Simulation summary

* gas-phase dissociative electron attachment e⁻ + BMe3(NH3) → BMe2(NH3) + CH3⁻: CCSD(T)//ωB97X-D3(BJ) (remark: not checked against measurements) thermochemical reaction threshold ΔE(0 K) 4.09 eV